Crystal & Space group & Theory & Mean atomic volume [Å3/atom] \\
\hline
HfWO4 & Cmmm & r2SCAN & 12.1 \\